* Ta2ZrSi2 in P4/mbm: DFT-r2SCAN E_form -0.7 eV/atom
* ordered Sn1.5Ge1.5Cl8 in P1: DFT-r2SCAN (remark: doubtful: it includes the strain energy of another functional's geometry) E_form -1.0 eV/atom
* Fe8Mn3Si5 in Pm-3m: DFT-HSE06 E_form 0.2 eV/atom
* W4Cr3CN6 in P3m1: SOGGA (remark: doubtful: it includes the strain energy of another functional's geometry) E_form -0.4 eV/atom
* brookite TiO2 in Pbca: DFT-r2SCAN E_form -3.3 eV/atom [experimental value: formation enthalpy -941.8 kJ/mol (brookite, 298 K)]
* Pd7LaAs2 in I4/mmm: DFT-PBEsol E_form -0.5 eV/atom
* CsLiTlBi in R3m: PET-MAD-S 1.6 (machine-learned potential) E_form -0.5 eV/atom
* ordered Hg0.5Zn0.5S0.5Se0.5 in Pm: DFT-r2SCAN E_form -0.5 eV/atom